Within r²SCAN, an In atom (bonded to 6 O; 3.99 Å from the defect) at interstitial H (charge -1; as a hydroxyl; nearest metals In at 2.6 Å, In at 2.7 Å, In at 2.8 Å, In at 2.9 Å and In at 3.0 Å) in amorphous In<sub>2</sub>O<sub>3</sub> (a-In<sub>2</sub>O<sub>3</sub>) (remark: such values missed their lab check, which had only other elements; a learned potential made the glass; metals trap two of the electrons, and in HSE06 such forms are almost never as stable as charge +1; includes a lasting rearrangement of the glass) is found to have a QCC C_Q for In-115 of -189 MHz and an EFG tensor asymmetry of 0.39.
An In atom (bonded to 5 O; 3.77 Å from the defect) at an O vacancy holding one H (charge +1; as H on metal; the missing O was bonded to 1 In and 3 Zn; nearest metals Zn at 1.9 Å, In at 1.9 Å, Zn at 2.0 Å, Zn at 3.1 Å and Zn at 3.2 Å) in low-density a-InGaZnO<sub>4</sub> (ρ = 4.75 g/cm³) was studied in LAK on r²SCAN geometries (remark: such values missed their lab check, which had only other elements; a learned potential made the glass), where its QCC C_Q for In-115 equals -90 MHz.
Within HSE06 on r²SCAN geometries, an In atom (bonded to 5 O; 2.52 Å from the defect) at an O vacancy holding two H (charge +2; as one H on metal and a hydroxyl; the missing O was bonded to 3 In and 1 Ga; nearest metals Ga at 1.8 Å, In at 2.3 Å, In at 2.5 Å, In at 2.5 Å and Ga at 3.6 Å) in amorphous indium gallium zinc oxide with an atomic ratio of In:Ga:Zn = 2:1:2 (remark: such values missed their lab check, which had only other elements; a learned potential made the glass) is found to have a QCC C_Q for In-115 of -281 MHz.
Within r²SCAN, an In atom (bonded to 6 O; 2.61 Å from the defect) at interstitial H (charge +1; as a hydroxyl; nearest metals In at 2.6 Å, In at 2.6 Å, In at 2.7 Å, In at 3.1 Å and In at 3.3 Å) in amorphous indium gallium zinc oxide with an atomic ratio of In:Ga:Zn = 3:1:2 (remark: such values missed their lab check, which had only other elements; a learned potential made the glass) is found to have a QCC C_Q for In-115 of 182 MHz and an EFG tensor asymmetry of 0.59.
Within HSE06 on r²SCAN geometries, an In atom (bonded to 5 O; 3.81 Å from the defect) at interstitial H (charge +1; as a hydroxyl; nearest metals Zn at 2.4 Å, Ga at 2.4 Å, Ga at 2.5 Å, Ga at 2.5 Å and Zn at 2.6 Å) in amorphous indium gallium zinc oxide with an atomic ratio of In:Ga:Zn = 1:3:6 (remark: such values missed their lab check, which had only other elements; a learned potential made the glass; includes a lasting rearrangement of the glass) is found to have a QCC C_Q for In-115 of 175 MHz.
Within r²SCAN, an In atom (bonded to 6 O; 2.50 Å from the defect) at an O vacancy holding two H (charge +2; as one H on metal and a hydroxyl; the missing O was bonded to 4 In; nearest metals In at 2.1 Å, In at 2.2 Å, In at 2.3 Å, In at 2.3 Å and In at 3.4 Å) in amorphous indium gallium zinc oxide with an atomic ratio of In:Ga:Zn = 10:1:1 (remark: such values missed their lab check, which had only other elements; a learned potential made the glass) is found to have a QCC C_Q for In-115 of -217 MHz and an EFG tensor asymmetry of 0.36.
An In atom (bonded to 5 O at 2.10 to 2.25 Å) in amorphous indium gallium zinc oxide with an atomic ratio of In:Ga:Zn = 1:1:2 (defect-free, melt-quenched sample 1) was studied in HSE06 on r²SCAN geometries (remark: such values missed their lab check, which had only other elements; a learned potential made the glass; the sign means little, as η is near 1), where its QCC C_Q for In-115 equals 223 MHz.
An In atom (bonded to 6 O; 3.97 Å from the defect) at interstitial H (charge +1; as a hydroxyl; nearest metals In at 2.6 Å, Ga at 2.6 Å, In at 2.6 Å, Ga at 2.6 Å and In at 2.9 Å) in amorphous In-Ga-Zn oxide (In:Ga:Zn = 2:1:1) was studied in r²SCAN (remark: such values missed their lab check, which had only other elements; a learned potential made the glass; includes a lasting rearrangement of the glass), where its QCC C_Q for In-115 equals -208 MHz and its EFG tensor asymmetry equals 0.16.
Within r²SCAN, an In atom (bonded to 5 O and 1 H; to 6 O without the defect; 2.05 Å from the defect) at an O vacancy holding one H (charge +1; as H on metal; the missing O was bonded to 3 In and 1 Zn; nearest metals Zn at 2.1 Å, In at 2.1 Å, In at 2.6 Å, In at 3.1 Å and In at 3.2 Å) in amorphous In-Zn-O with In:Zn = 1:2 (remark: such values missed their lab check, which had only other elements; a learned potential made the glass) is found to have a QCC C_Q for In-115 of -268 MHz and an EFG tensor asymmetry of 0.67.
Within r²SCAN, an In atom (bonded to 6 O; 2.55 Å from the defect) at an O vacancy (charge +2; the missing O was bonded to 2 In and 1 Ga; nearest metals In at 2.4 Å, In at 2.5 Å, Ga at 3.0 Å, In at 3.2 Å and Ga at 3.4 Å) in amorphous In-Ga-O with In:Ga = 3:1 (remark: such values missed their lab check, which had only other elements; a learned potential made the glass) is found to have a QCC C_Q for In-115 of 234 MHz and an EFG tensor asymmetry of 0.62.
An In atom (bonded to 5 O; 3.87 Å from the defect) at an O vacancy (charge +2; the missing O was bonded to 2 In and 2 Zn; nearest metals In at 2.0 Å, Zn at 2.3 Å, Zn at 2.3 Å, In at 3.0 Å and Zn at 3.4 Å) in amorphous indium gallium zinc oxide with an atomic ratio of In:Ga:Zn = 3:1:1 was studied in LAK on r²SCAN geometries (remark: such values missed their lab check, which had only other elements; a learned potential made the glass; includes a lasting rearrangement of the glass), where its QCC C_Q for In-115 equals -247 MHz.
Within LAK on r²SCAN geometries, an In atom (bonded to 5 O and 1 H; to 6 O without the defect; 2.00 Å from the defect) at interstitial H (charge -1; as H on metal; nearest metals In at 1.9 Å, In at 2.0 Å, Ga at 2.6 Å, Ga at 3.1 Å and In at 3.1 Å) in amorphous indium gallium zinc oxide with an atomic ratio of In:Ga:Zn = 2:2:1 (remark: such values missed their lab check, which had only other elements; a learned potential made the glass; usually not the lowest form at this charge) is found to have a QCC C_Q for In-115 of -194 MHz.
Within r²SCAN, an In atom (bonded to 4 O; 3.36 Å from the defect) at interstitial H (charge -1; as H on metal; nearest metals In at 1.9 Å, In at 1.9 Å, In at 3.0 Å, In at 3.1 Å and In at 3.4 Å) in amorphous In-Zn-O with In:Zn = 2:1 (remark: such values missed their lab check, which had only other elements; a learned potential made the glass; the structure isn't a minimum in HSE06; usually not the lowest form at this charge) is found to have a QCC C_Q for In-115 of -232 MHz and an EFG tensor asymmetry of 0.09.
Within r²SCAN, an In atom (bonded to 5 O at 2.08 to 2.27 Å) in amorphous indium gallium zinc oxide with an atomic ratio of In:Ga:Zn = 1:2:1 (defect-free, melt-quenched sample 1) (remark: such values missed their lab check, which had only other elements; a learned potential made the glass) is found to have a QCC C_Q for In-115 of -164 MHz and an EFG tensor asymmetry of 0.43.
An In atom (bonded to 6 O; to 5 O without the defect; 3.84 Å from the defect) at an O vacancy (charge 0; the missing O was bonded to 4 In; nearest metals In at 1.7 Å, In at 1.9 Å, In at 2.1 Å, In at 2.6 Å and Zn at 3.2 Å) in amorphous indium gallium zinc oxide with an atomic ratio of In:Ga:Zn = 5:1:3 was studied in LAK on r²SCAN geometries (remark: such values missed their lab check, which had only other elements; a learned potential made the glass; it may ionize in a larger cell), where its QCC C_Q for In-115 equals -158 MHz.
Within r²SCAN with semicore states, an In atom (bonded to 6 O at 2.06 to 2.33 Å) (the lower in coupling of 2 such) in amorphous indium gallium zinc oxide with an atomic ratio of In:Ga:Zn = 4:1:1 (defect-free, melt-quenched sample 4) (remark: such values missed their lab check, which had only other elements; a learned potential made the glass) is found to have a QCC C_Q for In-115 of -256 MHz.
Within r²SCAN, an In atom (bonded to 5 O at 2.03 to 2.36 Å) in amorphous indium gallium zinc oxide with an atomic ratio of In:Ga:Zn = 3:2:1 (defect-free, melt-quenched sample 1) (remark: such values missed their lab check, which had only other elements; a learned potential made the glass) is found to have a QCC C_Q for In-115 of -384 MHz and an EFG tensor asymmetry of 0.17.
An In atom (bonded to 6 O at 2.10 to 2.55 Å) in amorphous In-Ga oxide (In:Ga = 1:1) (defect-free, quenched sample 1) was studied in LAK on r²SCAN geometries (remark: such values missed their lab check, which had only other elements; a learned potential made the glass), where its QCC C_Q for In-115 equals 237 MHz.
An In atom (with a share of the trapped electrons; neighbours O at 2.16, 2.17, 2.23, 2.28 and 2.31 Å; nearest metal Ga at 2.87 Å; 2.14 Å from the defect) at an O vacancy (charge 0; the missing O was bonded to 2 In, 1 Ga and 1 Zn; nearest metals Ga at 1.7 Å, In at 2.1 Å, In at 2.4 Å, Zn at 2.7 Å and Zn at 2.9 Å) in amorphous indium gallium zinc oxide with an atomic ratio of In:Ga:Zn = 2:1:3 was studied in r²SCAN (remark: such values missed their lab check, which had only other elements; a learned potential made the glass; it may ionize in a larger cell), where its QCC C_Q for In-115 equals 216 MHz and its EFG tensor asymmetry equals 0.19.
An In atom (neighbours O at 2.12, 2.13, 2.15, 2.20 and 2.23 Å; nearest metal Zn at 3.11 Å; 3.04 Å from the defect) at interstitial H (charge +1; as a hydroxyl; nearest metals In at 2.6 Å, Zn at 2.6 Å, In at 2.7 Å, In at 2.9 Å and In at 3.0 Å) in amorphous In-Zn-O with In:Zn = 1:1 was studied in HSE06 on r²SCAN geometries (remark: such values missed their lab check, which had only other elements; a learned potential made the glass; includes a lasting rearrangement of the glass), where its QCC C_Q for In-115 equals 341 MHz and its EFG tensor asymmetry equals 0.19.
An In atom (bonded to 5 O; 3.08 Å from the defect) at interstitial H (charge -1; as a hydroxyl; nearest metals In at 2.6 Å, In at 2.7 Å, In at 2.7 Å, Zn at 2.8 Å and Ga at 2.9 Å) in amorphous indium gallium zinc oxide with an atomic ratio of In:Ga:Zn = 5:1:6 was studied in r²SCAN (remark: such values missed their lab check, which had only other elements; a learned potential made the glass; metals trap two of the electrons, and in HSE06 such forms are almost never as stable as charge +1; includes a lasting rearrangement of the glass), where its QCC C_Q for In-115 equals 288 MHz and its EFG tensor asymmetry equals 0.58.
Within LAK on r²SCAN geometries, an In atom (bonded to 6 O at 2.10 to 2.43 Å) (the lower in coupling of 2 such) in amorphous In-Ga-O with In:Ga = 2:1 (defect-free, melt-quenched sample 1) (remark: such values missed their lab check, which had only other elements; a learned potential made the glass) is found to have a QCC C_Q for In-115 of -262 MHz.